Simulation summary

With r2SCAN, we obtain for Heusler Co2TaAl a modulus of rigidity of 121 GPa and a modulus of elasticity of 305 GPa.